Simulation summary

* zircon-type scandium vanadate (space group I4_1/amd): the Bethe-Salpeter equation (on r²SCAN's bands) Bethe-Salpeter binding energy Eb of the first singlet exciton 0.743 eV, exciton singlet–triplet splitting 365.9 meV, lowest bright exciton oscillator strength for optimally polarised light 5.09 per nm³, total oscillator strength f_tot of the first bright exciton 1.70 per nm³, splitting between the lowest singlet and the first non-dark singlet 319 meV, energy offset ΔE of the lowest optically bright exciton from the lowest singlet state 319 meV
* Ag2HgGeTe3S (space group Cm): HSE06 with spin-orbit coupling where it matters, over all directions CBM effective mass 0.16 m0
* CdAs2 (cadmium diarsenide) (space group I4_122), bands: hse06, direction: fastest, kelvin: 300, field: 100, length: 50, mass: 0.24: ensemble Monte Carlo (on r²SCAN's valleys corrected by HSE06, with an input set by hand) (remark: with an input chosen by hand) electron v_avg from x = 0 to 50 nm under an applied field of 100 kV/cm 0.70 10⁷ cm/s, electron drift mobility in the field direction from Monte Carlo simulation 160 cm2/V·s
* CdNi2O4 (space group I41/amd): r²SCAN+U density ρ 6.35 g/cm³, energy relative to competing phases 29 meV atom⁻¹
* SrO (space group P63/mmc): r²SCANh calculated minimum direct energy gap 3.78 eV, density ρ 4.25 g/cm³ [measured: SrO (phase not stated): smallest direct gap 5.79 eV (2 K, at X); SrO (rock-salt, Fm-3m): density 5.1 g/cm³]
* Al4Ru2Th3 (space group P-6): DFT (r2SCAN) ΔEf -0.6 eV/atom
* SnHf2Sc (space group Cmcm): DFT (r2SCAN) density ρ 9.28 g/cm³, energy relative to competing phases -23 meV atom⁻¹, cohesive energy 5.46 eV/atom, density of states at the Fermi level 0.53 per eV per atom
* hetaerolite (zinc manganite): hybrid DFT (HSE06) calculated minimum direct energy gap 3.18 eV, density ρ 5.25 g/cm³, energy relative to competing phases -23 meV atom⁻¹ [measured: band gap 1.7 eV (spinel, p-type), density 5.18 g/cm³ (hetaerolite)]
* SrS (space group Pm-3m): PBE0 net magnetic moment μ 0.0 μB/atom
* HfNiBr6 (space group P-31c): r²SCAN+U density ρ 4.90 g/cm³, energy relative to competing phases 1 meV atom⁻¹
* Hf2La2O5S2 (space group I4/mmm): DFT (r2SCAN) bulk modulus 131 GPa
* Rh2HoGe2 (space group I4/mmm): isotropic Eliashberg theory in r²SCAN Tc (iso. Eliashberg, r2SCAN) 0.4 K